Computed values

[PBE0] zinc-blende GaAs (F-43m), Sb substituting for Ga, 6.25% Sb: calculated energy gap between occupied and unoccupied states = 0.701 eV
[hybrid DFT (HSE06)] (010)-oriented InGaAsSb surface (Cm), 6.5 Å film: calculated energy gap = 0.7 eV
[HISS] LaNi4In6 (I-42m), (001) surface, 14.2 Å film: calculated energy gap = 0.0 eV
[DFT (r2SCAN)] B2 CoAl (Pm-3m), substitutional molybdenum impurity at the cobalt site (Mo_{Co}), 1 in 16: electronic density of states near the Fermi level (within about 0.4 eV) = 0.446 states/eV per atom
[hybrid DFT (HSE06)] (11-20)-oriented Pt2Al3 surface (P-3m1), 4.2 Å film (remark: doubtful): electronic density of states near the Fermi level (within about 0.2 eV) = 0.315 states/eV per atom
[HISS] NaSr2LaS4 (P2/m): calculated width of the largest electronic gap close to E_F = 2.980 eV, calculated energy gap between occupied and unoccupied states = 2.980 eV
[r²SCAN+rVV10] (110)-oriented Mg4Pd5Au surface (P4/mmm), 9.1 Å film: surface energy γ = 1.4 J m-2
[HISS] Cd3STe2 (P3m1), (11-20) surface, 4.4 Å film: VBM depth below vacuum = 6.4 eV
[MEAM (force field)] FePt4 (I4/m): B_0 = 269 GPa
[N12-SX] ordered ReS1.5Se0.5 (P-1), 2D sheet, 2 layers: CBM depth below vacuum = 4.3 eV
[vdW-DF2] (110)-oriented half-Heusler MgPdSb surface, 19.9 Å film: electronic density of states near the Fermi level (within about 0.2 eV) = 0.453 states/eV per atom
[DFT (r2SCAN)] Pd7Ag6 (R-3m), neutral silver vacancy (V_{Ag}) (16-fold site), 52-atom cell: electronic density of states near the Fermi level (within about 0.4 eV) = 0.574 states/eV per atom
[DFT-PBEsol] Ba3Hf2MnO9 (P-3m1), neutral hafnium vacancy (V_{Hf}), 30-atom cell (remark: doubtful: the moment doesn't fit the electron count, so bands are partly filled on this k-mesh): total spin magnetic moment of the cell = 4.201 μB, largest on-site spin moment = 2.187 μB
[DFT-PBEsol] (10-10)-oriented GaAl2C surface (P6_3/mmc), 5.3 Å film: electron work function = 4.0 eV
[DFT-PBEsol] Ta2O5 (Pmmn): a-axis lattice constant = 3.838 Å, b-axis lattice constant = 12.99 Å, c-axis length = 3.869 Å
[DFT-PBEsol] Y5Ir2O12 (C2/m): polycrystalline longitudinal elastic wave velocity v_l = 6.043 km/s, v_t (polycrystal) = 3.129 km/s, Θ_D (elastic) = 443.3 K
[hybrid DFT (HSE06)] In5GaP2As4 (P3m1), neutral In vacancy (site 5 of 5), 48-atom cell: calculated width of the largest electronic gap close to E_F = 0.204 eV, calculated energy gap between occupied and unoccupied states = 0.000 eV
[DFT-PBEsol] (110)-oriented CrPd4Au4 surface (I4/mmm), 11.9 Å film (remark: not the ground state): electronic density of states near the Fermi level (within about 0.2 eV) = 0.816 states/eV per atom, spin polarization near the Fermi level = 48.99 %, largest on-site spin moment = 3.085 μB
[EAM (force field)] FeCo2Pt5Ni2 (P4/mmm): V/N = 13 A^3/atom
[r²SCAN+D4] (100)-oriented CdHg4Se2Te3 surface (I-4m2), 4.5 Å film: VBM depth below vacuum = 5.4 eV
[hybrid DFT (HSE06)] Ba3Nb2S7 (I4/mmm): electronic density of states near the Fermi level (within about 0.4 eV) = 0.215 states/eV per atom
[HSE06+D3] WMoS3Se (Pmn2_1): calculated minimum vertical band gap = 2.067 eV
[PET-MAD-S 1.6 (machine-learned potential)] HfTi4C5 (I4/mmm), (110) surface, 4.4 Å film: surface energy γ = 2.0 J m-2
[BEEF-vdW] Yb2FeS4 (I4_1/amd) (remark: 4f moments left out): electronic density of states near the Fermi level (within about 0.4 eV) = 0.428 states/eV per atom, spin polarization near the Fermi level = -97.87 %, largest on-site spin moment = 3.218 μB
[DFT (r2SCAN)] TiMo2Si2C5 (P3m1), substitutional gallium impurity at the silicon site (Ga_{Si}) (site 1 of 2), 1 in 8: a-axis lattice constant = 3.182 Å, c-axis length = 13.67 Å, average distance from the dopant site to its 4 nearest neighbors = 2.051 Å, ΔV_atom/V_atom = 0.946 %
[DFT (r2SCAN)] AlB2As3 (I-4m2), Cd substituting for Al, 1 in 9: energy of substitution = 1.4 eV
[DFT (LDA)] (11-20)-oriented KCrO2 surface (P6_3/mmc), 7.6 Å film (remark: not the ground state; doubtful: it includes the strain energy of another functional's geometry): surface energy γ = 1.3 J m-2
[DFT-PBEsol] Rb3CoH6 (Fm-3m), neutral Rb vacancy (12-fold site), 40-atom cell: total spin magnetic moment of the cell = 1 μB, largest on-site spin moment = 0.238 μB
[r²SCAN+D3(BJ)] Nb3TeI7 (P3m1), 2D sheet, 1 layer (remark: doubtful): CBM depth below vacuum = 4.1 eV
[SOGGA] Sc3Ru4Si (P4/mmm), neutral antisite ruthenium on the silicon sublattice (Ru_{Si}), 32-atom cell, from the pure elements (remark: doubtful: it includes the strain energy of another functional's geometry): defect formation enthalpy ΔH_f = 2.5 eV
[DFT-PBEsol] Sr4Sn2Bi5 (P2/m): V/N = 34 A^3/atom
[SCAN] Sn2Pt2S7Te (Cm): calculated width of the largest electronic gap close to E_F = 0.751 eV, calculated energy gap between occupied and unoccupied states = 0.751 eV